Computed values

formula, symmetry, theory, imaginary dielectric function ε_2 (interband only) at 0.5 eV, imaginary dielectric function ε_2 (interband only) at 0.75 eV, imaginary dielectric function ε_2 (interband only) at 1 eV, imaginary dielectric function ε_2 (interband only) at 1.25 eV, imaginary dielectric function ε_2 (interband only) at 1.5 eV, imaginary dielectric function ε_2 (interband only) at 2 eV
BiSnBa2Sb, "Pmmn, no. 59", r²SCAN+rVV10, 11, 14, 19, 26, 18, 12